DFT results

According to r²SCAN+rVV10, Nd2BC [C2/m] has an average Bader charge of Nd of 1.16 e, an average Bader charge of B of 0.00 e and an average Bader charge of C of -2.32 e.